Calculated properties

| crystal | case | method | remark | result |
|---|---|---|---|---|
| bare alpha-Al2O3 (0001) | surface Al atom (bonded to 3 O, and to F of the adsorbate; 0.2 Å above the adsorbate-free surface's top heavy atom) beside intact adsorbed CHF3, coverage 0.73 × 10¹⁴ cm⁻² | PBEsol ΔSCF on r2SCAN+rVV10 geometries | its lab check passed, but had no case like this | binding energy offset of the aluminum 2p3/2 photoemission peak from the substrate's own peak 0.44 eV |
| clean (110) surface of RuAl | surface Al atom (bonded to 6 Ru and 3 Al, and to C and Co of the adsorbate; 0.1 Å below the adsorbate-free surface's top heavy atom) beside intact adsorbed dicobalt hexacarbonyl tert-butylacetylene, coverage 1.00 × 10¹⁴ cm⁻² | r2SCAN ΔSCF on r2SCAN+rVV10 geometries | its lab check passed, but had no case like this; at best metastable, as a reacted form is lower | binding energy offset of the aluminum 2p3/2 photoemission peak from the substrate's own peak 0.39 eV; initial-state contribution to the Al 2p3/2 core-level shift relative to the substrate peak 0.47 eV; final-state component of the Al 2p3/2 CLS (referenced to the substrate line) -0.08 eV |
| clean (110) surface of NiAl | surface Al atom (bonded to 6 Ni and 3 Al, and to F of the adsorbate; 0.2 Å above the adsorbate-free surface's top heavy atom; one of 4 alike) beside intact adsorbed MoF6, coverage 1.08 × 10¹⁴ cm⁻² | PBEsol ΔSCF on r2SCAN+rVV10 geometries | its lab check passed, but had no case like this; partly dissociated, with a bond stretched by over 18% | binding energy offset of the aluminum 2p3/2 photoemission peak from the substrate's own peak 0.41 eV |
| Si(100)-(2×1) with one OH and one H coadsorbed on each dimer in a non-alternating arrangement along the row | Al atom (bonded to 2 C and Cl, and to O of the surface) of intact adsorbed AlMe2Cl, coverage 0.85 × 10¹⁴ cm⁻² | HSE06 ΔSCF on r2SCAN+rVV10 geometries | not checked against measurements | Al 2p3/2 core-level shift (CLS) referenced to Al coordinated by 2 C and Cl in the free AlMe2Cl molecule -2.64 eV |
| bare CoSi2(111) slab whose topmost trilayer is Si–Co–Si | Al atom (in C4H10AlO; bonded to O and C, and to Co of the surface) of reacted AlMe2(OiPr) (split into C4H10AlO (on Co and Si) and CH3 (on Si)), coverage 0.91 × 10¹⁴ cm⁻² | RPBE ΔSCF on r2SCAN+rVV10 geometries | not checked against measurements; other products may be lower | core-level Al 2p3/2 binding-energy shift (relative to Al bonded to O and 2 C in gaseous AlMe2(OiPr), after adding the adsorbate-free surface's work function) -0.99 eV |
| clean (10-10) surface of AlN | surface Al atom (bonded to 3 N, and to Br of the adsorbate; 0.1 Å below the adsorbate-free surface's top heavy atom) beside intact adsorbed HBr, coverage 1.08 × 10¹⁴ cm⁻² | r2SCAN ΔSCF on r2SCAN+rVV10 geometries | its lab check passed, but had no case like this; at best metastable, as a reacted form is lower | binding energy offset of the aluminum 2p3/2 photoemission peak from the substrate's own peak 0.66 eV; initial-state contribution to the Al 2p3/2 core-level shift relative to the substrate peak 0.55 eV; final-state component of the Al 2p3/2 CLS (referenced to the substrate line) 0.11 eV |
| a-SiO2 with OH coverage of 4.1 nm⁻² | Al atom (bonded to 3 Cl, and to O of the surface) of intact adsorbed AlCl3, coverage 0.69 × 10¹⁴ cm⁻² | PBEsol ΔSCF on r2SCAN+rVV10 geometries | not checked against measurements; one small patch, and a learned potential made the glass; the surface is metastable, as it has a lower form | Al 2p3/2 core-level shift with respect to Al bound to 3 Cl atoms in gaseous AlCl3 -1.54 eV |
| bare Ru(0001) surface | Al atom (bonded to 3 Cl, and to 3 Ru of the surface) of intact adsorbed AlCl3, coverage 0.99 × 10¹⁴ cm⁻² | RPBE ΔSCF on r2SCAN+rVV10 geometries | not checked against measurements; at best metastable, as a reacted form is lower | aluminum 2p3/2 core-electron binding energy shift (ΔCEBE) from Al bonded to 3 Cl in gaseous AlCl3, after addition of the work function of the surface without adsorbate -4.01 eV |
| bare Al(111) | Al atom (bonded to 3 Cl, and to Al of the surface) of intact adsorbed AlCl3, coverage 0.91 per nm² | PBEsol ΔSCF on r2SCAN+rVV10 geometries | not checked against measurements | aluminum 2p3/2 core-electron binding energy shift (ΔCEBE) from Al bonded to 3 Cl in gaseous AlCl3, after addition of the work function of the surface without adsorbate -4.39 eV |
| bare Mo(110) surface | Al atom (in CH3Al; bonded to C, and to 4 Mo of the surface) of reacted AlHMe2 (split into CH3Al (on Mo), H (on Mo) and CH3 (on Mo)), coverage 0.89 × 10¹⁴ cm⁻² | RPBE ΔSCF on r2SCAN+rVV10 geometries | not checked against measurements; other products may be lower | core-level Al 2p3/2 binding-energy shift (relative to Al bonded to H and 2 C in gaseous AlHMe2, after adding the adsorbate-free surface's work function) -3.34 eV |
| bare W(110) surface | Al atom (in C4H10AlO; bonded to O and C, and to 2 W of the surface) of reacted AlMe2(OiPr) (split into C4H10AlO (on W) and CH3 (on W)), coverage 0.88 × 10¹⁴ cm⁻² | RPBE ΔSCF on r2SCAN+rVV10 geometries | not checked against measurements; other products may be lower | core-level Al 2p3/2 binding-energy shift (relative to Al bonded to O and 2 C in gaseous AlMe2(OiPr), after adding the adsorbate-free surface's work function) -2.01 eV |